Simulation summary

PET-OMat-S (machine-learned potential) predicts that Ti2Mo2Cu (space group I4/mmm) (remark: without LO-TO splitting) has a highest zone-center phonon of 268 cm⁻¹.
GFN1-xTB (tight binding) predicts that Ti6O (space group P-31m) (+2% biaxial strain in the (11-20) plane) (remark: without LO-TO splitting) has a highest zone-center phonon of 305 cm⁻¹.